DFT results

* NaLi3Be2S4 in Cm: HSE06 heat of formation -1.25 eV per atom